Crystal; Space group; System; Functional; Result
orthorhombic Pt₂NiCu₅; Pbam; neutral nickel vacancy (V_Ni), 32-atom cell, chemical potentials of the pure elements; r2SCAN+rVV10; E_form 1.07 eV
TiBi2; Fddd; -; PET-MAD-S 1.6 (machine-learned potential); cell volume per atom 24.7 Å^3/atom
monoclinic MgZn₃O₄; P2₁/m; nitrogen dopant on an oxygen site (N_O) (next to 3 Mg and 3 Zn), site fraction 1/16; DFT-r2SCAN; "net μ_spin per cell 1 μ_B; largest atomic spin magnetic moment 0.470 μ_B"
orthorhombic La₂Rh₂Pd(1 0 0); Immm; 6.9 Å thin film; DFT-HSE06; vacuum work function 3.02 eV